Calculated properties

Task: estimate the r2SCAN molecular dynamics result for one impact of a neutral 50 eV Xe atom on clean Si(100) surface with the p(2×2) buckled-dimer reconstruction (perpendicular impact, aimed 1.79 Å laterally from a surface Si atom at the very top and 0.84 Å from a deeper Si atom 1.4 Å beneath the top, 0 K slab) (remark: one trajectory, not a mean).
Answer: Xe projectile depth at deepest penetration (from the topmost host atom, positive downward) 5.56 Å, nearest approach of the impinging particle to any silicon atom 1.98 Å and max. recoil KE of any Si slab atom 9.09 eV

Task: estimate the HSE06 result for B on Si's site next to B on Si's site in HfSiO4 (I41/amd) (charge -1, spin 1/2, about C1 symmetry, nucleus: Hf with 8 O at 2.08 to 2.37 Å, 2.32 Å from the atom with the most spin) (remark: this charge is never the stable one; the isotropic part lacks core polarization).
Answer: hafnium-177 hyperfine interaction tensor eigenvalue closest to zero -11.2 MHz, ¹⁷⁷Hf A-tensor eigenvalue of intermediate magnitude -11.6 MHz and ¹⁷⁷Hf A-tensor eigenvalue of largest magnitude -13.0 MHz

Task: estimate the r2SCAN+rVV10 result for the etch step (*O)2SiF2 + HCl(g) → (*O)SiClF2 + *OH (HCl breaking the Si-O back bond; once the site has reacted with 1 HF) on amorphous SiO2 with 4.1 F per nm² (at the Si that starts bonded to F at 1.56, F at 1.57, O at 1.60 and O at 1.60 Å, whose 1.60 Å bond breaks, 1.45 nm² cell) (remark: one edge is a state of the slab's back; one patch of a glass that a learned potential made; one site of one small amorphous model; the surface is metastable, as it has a lower form).
Answer: highest occupied level of the slab relative to the vacuum level before reaction -8.84 eV and energy of the lowest unoccupied state of the initial slab, referenced to vacuum -2.33 eV

Q: What does r2SCAN+rVV10 give for the reaction Ti-O + NH3 → Ti-NH2 + H-O of one molecule with one Ti-O bond in non-crystalline SrTiO3 (at one 1.92 Å bond picked as typical, with the attacked Ti bonded to 5 O, and the leaving O to 3 Ti and 2 Sr at angles of 84°, 92°, 102° and 114° to the bond) (remark: a learned potential made the glass; other bonds change too)?
A: The zero-point correction ΔE_ZPE for the intact molecule adjacent to the bond before reaction (vs. isolated molecule and pristine glass) is 0.13 eV.

Task: estimate the HSE06 ΔSCF on r2SCAN geometries result for an In atom (with a share of the trapped electrons; neighbours O at 2.12, 2.14 and 2.15 Å; nearest metal Ga at 2.72 Å; 3.57 Å from the defect) at interstitial H (charge -1; as a hydroxyl; nearest metals Ga at 2.5 Å, Ga at 2.5 Å, Ga at 2.7 Å, Ga at 2.9 Å and Zn at 2.9 Å) in amorphous mixed oxide of indium, gallium and zinc in the atomic proportions 1:4:1 (remark: not checked against measurements; a learned potential made the glass; metals trap two of the electrons, and in HSE06 such forms are almost never as stable as charge +1; includes a lasting rearrangement of the glass; without the cell's charged background, about 0.2 eV higher per unit of positive charge).
Answer: core-electron binding energy shift ΔCEBE of In 3d from the In mean in the defect-free film -0.90 eV

Task: estimate the r²SCAN result for a Ga atom (bonded to 4 O; 3.59 Å from the defect) at an O vacancy with one H 2.5 Å away (charge -1; as H on metal; the missing O was bonded to 3 In; the metals nearest to the vacant site are In at 1.6 Å, In at 1.9 Å, In at 2.2 Å, Ga at 3.2 Å and In at 3.5 Å) in amorphous In-Ga-O with In:Ga = 1:1 (remark: such values missed their lab check; a learned potential made the glass; metals trap two of the electrons, and in HSE06 such forms are almost never as stable as charge +1).
Answer: ⁷¹Ga quadrupole coupling constant (C_Q) -14.1 MHz and asymmetry parameter of the nuclear quadrupole interaction 0.47

Q: What does HSE06 on r2SCAN geometries give for (100) cleavage of HfO2 (P4_2/nmc) (tetragonal structure, cleavage between layers 1.79 Å apart, with Hf and O in the outermost layer of each surface) (remark: not checked against measurements; may depend on the slab's thickness)?
A: The relaxed work of separation W_sep in the 1×1 surface cell (both surfaces combined) is 2.69 J/m2.

Q: What does HSE06 give for a Ge vacancy near the interface of SiO2 on Si0.5Ge0.5(001) strained to Si (2.0 Å into the Si0.5Ge0.5 from interface 2, at a site bonded to 1 Ge + 3 Si) (remark: one site in one model; the defect moves or rebonds away from this site; its rebonding leaves an atom further out short of a bond)?
A: The total spin magnetisation in charge state -3 is 1 Bohr magnetons, the shortest Si-Ge distance across the vacancy in charge state -3 is 2.37 Å and the Hirshfeld spin population of the most spin-polarized atom, Si, charge state -3 is 0.20 Bohr magnetons.

Q: What does harmonic transition-state theory on optB88-vdW//rev-vdW-DF2 give for the reaction SiHCl3* → SiCl3* + H* on Si-terminated CoSi2(111) precovered with 3.4 acac per nm² (1.49 nm² cell, acac: acetylacetonate) (remark: the same calculation in rev-vdW-DF2 missed its lab check on clean surfaces' barriers; the layer rearranges into a lower form than its reference; the layer has a lower arrangement that the search missed; counts from the reactant's rearranged layer; the barrier may be too low, as DFT didn't follow the whole path; a lower path may have been missed; may be too fast, as any rise to the separated fragments isn't counted)?
A: The decadic logarithm of the forward rate coefficient in s⁻¹ at 200 °C is -9.0, the decadic logarithm of the forward rate coefficient in s⁻¹ at 300 °C is -5.3 and the decadic logarithm of the forward rate coefficient in s⁻¹ at 400 °C is -2.7.

Task: estimate the r2SCAN ΔSCF on r2SCAN+rVV10 geometries result for a C atom (in C4H10AlO; bonded to H, O and 2 C) of reacted AlMe2(OiPr) (split into C4H10AlO (on Ge and Si) and CH3 (on Si)) on clean Si0.5Ge0.5(100)-p(2×2) with buckled dimers (adsorbed at a surface density of 0.82 × 10¹⁴ per cm²) (remark: not checked against measurements; one random arrangement of the alloy; other products may be lower; less sure, as electrons probably drifted into a level that the hole pulls down).
Answer: C 1s XPS chemical shift vs. C bonded to H, O and 2 C in gaseous dimethylaluminium isopropoxide 0.28 eV and core-hole screening contribution to the C 1s shift relative to C bonded to H, O and 2 C in gaseous dimethylaluminium isopropoxide -1.80 eV

Q: What does PBEsol give for a (111) superlattice composed of the perovskites BaTiO3 and CaTiO3 (1/1 period, free-standing, rhombohedral R3, apc ≤ bpc ≤ cpc) (remark: not checked against measurements)?
A: The mean polar displacement Δ_Ti along a is 0.107 Å, the b component of the average Ti polar displacement is 0.107 Å and the average polar displacement of Ti along c is 0.107 Å.

Q: What does r2SCAN on r2SCAN+rVV10 geometries give for an M-phase (P21/c) ZrO2 (-111) film with 6 layers of metal ions and vacuum on both sides (2 H2O per face per 44 Å² cell, with 2 Y substituting Zr and 1 O vacancy in the same cell, dopants in the central layers) (remark: not checked against measurements; sensitive to the arrangement of H)?
A: The absolute difference in vacuum-level step between the doped and undoped films is 0.43 eV.

Task: estimate the ωB97M-V/C-PCM//B3LYP-D4 result for HF-mediated Ta–O bond scission in the Ta2O5 model cluster TaO(OH)2-OTaO(OH)2 in water (2 added explicit waters, c(etchant) = 1 mol/L, via initial addition of the new group to the metal) (remark: this method missed its lab check; the change with temperature is unreliable; the vibrations don't confirm a saddle; the metal has fewer neighbors than in many solids, so may react far more easily than its film; the metal may hold too few waters; ωB97M-V's barriers on metals are below measured ones; forms with a further bridge, which can be much lower, were left out).
Answer: log10 of the per-bond transition state theory rate in s⁻¹ at 80 °C in 1 M etchant 1.3

Q: What does HSE06 give for As on B's site in cubic BAs (F-43m) (net spin 1 μB at charge +1 and 0 μB at charge 0) (remark: such values missed their lab check)?
A: The luminescence band width at 0 K for capture of an electron by the defect with charge +1 is 0.10 eV and the luminescence band width at 0 K for capture of a hole by the defect with charge 0 is 0.10 eV.

Q: What does r²SCAN give for an O atom (bonded to 1 In, 1 Ga and 1 Zn; to 1 In, 1 Ga and 2 Zn without the defect; 2.77 Å from the defect) at an O vacancy holding one H (charge +1; as H on metal; the missing O was bonded to 1 In, 2 Ga and 1 Zn; nearest metals Ga at 1.8 Å, In at 2.0 Å, Ga at 2.6 Å, Zn at 3.1 Å and Ga at 3.2 Å) in amorphous mixed oxide of indium, gallium and zinc in the atomic proportions 3:2:1 (remark: not checked against measurements; a learned potential made the glass; without the cell's charged background, about 0.2 eV higher per unit of positive charge; with the core hole its sign may differ)?
A: The initial-state O 1s core-level shift (CLS) from the mean O binding energy in the defect-free film is 0.33 eV and the initial-state oxygen 1s core-electron binding energy minus that of the same atom without the defect is 0.03 eV.

Q: What does r²SCAN give for an O atom (bonded to 3 In; 3.57 Å from the defect) at an O vacancy holding one H (charge -1; as H on metal; the missing O was bonded to 3 In and 1 Zn; nearest metals In at 1.6 Å, In at 2.0 Å, Zn at 2.1 Å, In at 2.7 Å and In at 3.4 Å) in amorphous mixed oxide of indium, gallium and zinc in the atomic proportions 5:1:3 (remark: not checked against measurements; a learned potential made the glass; it may ionize in a larger cell; metals trap two of the electrons, and in HSE06 such forms are almost never as stable as charge +1; without the cell's charged background, about 0.2 eV higher per unit of positive charge; with the core hole its sign may differ)?
A: The initial-state O 1s core-level shift (CLS) from the mean O binding energy in the defect-free film is -0.11 eV and the initial-state oxygen 1s core-electron binding energy minus that of the same atom without the defect is -0.07 eV.